bare Mo(110), surface Mo atom (bonded to 10 Mo, and to N and Al of the adsorbate; 0.1 Å above the adsorbate-free surface's top heavy atom; one of 3 alike) beside intact adsorbed Al(NMe2)3, coverage 0.89 per nm² by RPBE ΔSCF on r²SCAN+rVV10 geometries (remark: its lab check passed, but had no case like this) → Mo 3d5/2 BE (vs. E$_{F}$, one-point calibration to experiment) 227.79 eV, Mo 3d5/2 CLS relative to the substrate component -0.11 eV